An unsupported (110) film with a thickness of 2.9 nm, made of molybdenum [Im-3m, No. 229] (13 layers of atoms, upper face decorated with ordered hydrogen adatoms at an areal density of 7.1 nm⁻²) was studied in PBEsol on rescaled r²SCAN geometries, where its density of states at the Fermi level (per atom of the conductor) equals 0.683 states/(eV atom).